Computed values

- monoclinic HgAsCl₃ (P2₁/c, no. 14): r2SCAN+rVV10 calculated band gap 2.51 eV
- Ag2P3 (C2/m), O on P's site, site 4i at 0.32 0 0.03: r2SCAN with HSE06 band edges unpaired electrons (charge +1) 0.00, unpaired electrons (charge 0) 1, unpaired electrons (charge -1) 0.00
- orthorhombic HgCd₂Te₃ (Cmc2₁, no. 36), Te vacancy defect, 4a site (0, 0.17, 0.37), most favorable growth conditions for the defect: r2SCAN+rVV10 with HSE06 band edges formation energy with Fermi level at valence band top (charge +2) 0.81 eV, formation energy with Fermi level at valence band top (charge 0) 1.47 eV, formation energy with Fermi level at valence band top (charge -1) 2.83 eV, formation energy with Fermi level at valence band top (charge -2) 3.41 eV
- tetragonal BaO2 (I4/mmm), N on O's site: r2SCAN with HSE06 band edges transition level above valence band (+1/0) 1.30 eV, transition level below conduction band (+1/0) 2.51 eV, transition level above valence band (0/-1) 2.68 eV, transition level below conduction band (0/-1) 1.14 eV
- PbSb2O6-type CaSb₂O₆, (10-11) surface plane, outermost layer O, subsurface O and Sb, from the bulk band edges: HSE06 ionization potential 8.88 eV
- sulvanite-type Cu3VTe4 (P-43m), interstitial Te, in the growth that favours it most: r2SCAN+rVV10 with HSE06 band edges (remark: further charges may be stable) formation energy with Fermi level in mid gap 2.79 eV
- FeAuF6 (R-3), (11-20) surface, ending in F over F and F: r2SCAN+U outer atoms move out from slab middle (F) -0.09 Å
- PdSe (P42/mbc), Pd vacancy, site 8h at 0.23 0.36 0, in the growth that favours it most: r2SCAN with HSE06 band edges formation energy with Fermi level in mid gap 1.49 eV
- wolframite-type MnMoO₄, (001) surface plane, outermost layer O, subsurface O: r2SCAN+U surface energy 0.85 J/m²
- Lu4Zr3O12 (P1), (1-32) surface, ending in O over Lu4Zr3O11, from the bulk band edges: r2SCAN ionization potential 5.85 eV
- C15H10O6Zn (P2/c): r2SCAN+rVV10 exfoliation energy without relaxing the layer 38.8 meV/Å², layer spacing in the crystal 6.37 Å, shortest contact between layers 1.64 Å
- orthorhombic SrSnS₃ (Pnma, no. 62), Sn antisite on the S site, Wyckoff 4c, x = 0.47, y = 0.25, z = 0.1, in the chemical potential limit that most favors the defect: r2SCAN with HSE06 band edges (remark: further charges may be stable) formation energy with Fermi level at valence band top (charge -2) 5.80 eV
- rhombohedral ordered Mg₀.₅Zn₀.₅Se (R3m, no. 160), substitutional Li impurity at the Mg site, growth conditions most conducive to defect formation: r2SCAN+rVV10 with HSE06 band edges (remark: further charges may be stable) formation energy with Fermi level in mid gap 0.23 eV
- cubic ordered Cd₀.₂₅Zn₀.₇₅Te (P-43m, no. 215), substitutional Al impurity at the Zn site: r2SCAN+rVV10 with HSE06 band edges transition level above valence band (+1/0) 2.02 eV, transition level below conduction band (+1/0) 0.02 eV
- Cs2NaCrF6 (R-3m), (01-12) surface, ending in Cs over F: r2SCAN+U calculated gap at face 3.98 eV
- SnB4S7 (Pmn21), (210) surface, ending in S over BS and S: r2SCAN surface energy 0.35 J/m²
- monoclinic Ca₃V₂O₈ (C2/m, no. 12), (001) surface plane, outermost layer Ca, subsurface 3 O, from the bulk band edges: HSE06 electron affinity 0.15 eV
- AgInS2 (Pna21), interstitial S: r2SCAN with HSE06 band edges transition level above valence band (+1/0) 0.45 eV, transition level below conduction band (+1/0) 1.15 eV
- (H3O)LiSO4 (Pna21), Eu on Li's site, in the growth that favours it most: r2SCAN with HSE06 band edges (remark: further charges may be stable) formation energy with Fermi level at valence band top (charge +3) -2.50 eV, formation energy with Fermi level at valence band top (charge +2) -3.20 eV, formation energy with Fermi level at valence band top (charge +1) -0.80 eV, formation energy with Fermi level at valence band top (charge 0) 6.18 eV
- tetragonal ScGeSbO₆ (P4₂nm, no. 102), substitutional As impurity at the Ge site, growth conditions most conducive to defect formation: r2SCAN with HSE06 band edges formation energy with Fermi level at valence band top (charge +1) -1.80 eV, formation energy with Fermi level at valence band top (charge -1) 4.44 eV
- hexagonal GaS (P-6m2, no. 187), substitutional N impurity at the S site, Wyckoff position 2i (2/3, 1/3, 0.15): r2SCAN+rVV10 with HSE06 band edges transition level above valence band (0/-1) 0.58 eV, transition level below conduction band (0/-1) 1.82 eV
- orthorhombic KAl₂(PO₄)₂(OH)·4H₂O (Pba2, no. 32), (100) surface plane, outermost layer H, subsurface O: r2SCAN+rVV10 surface energy 0.71 J/m²
- trigonal ordered Ga₀.₅Al₀.₅N (P3m1, no. 156), N antisite on the Ga site: r2SCAN with HSE06 band edges unpaired electrons (charge +2) 0.00, unpaired electrons (charge +1) 1, unpaired electrons (charge 0) 0.00, unpaired electrons (charge -1) 1, unpaired electrons (charge -2) 0.00
- 2H-WSe₂ (P6₃/mmc, no. 194), defect pair of a substitutional P impurity at the Se site and a substitutional Nb impurity at the W site: HSE06 binding energy (positive if they attract) (Nb_W(-1) + P_Se(0) + h⁺ → Nb_W–P_Se(0)) 0.02 eV, binding energy (positive if they attract) (Nb_W(-1) + P_Se(0) → Nb_W–P_Se(-1)) -0.16 eV, binding energy (positive if they attract) (Nb_W(-1) + P_Se(-1) → Nb_W–P_Se(-2)) -0.65 eV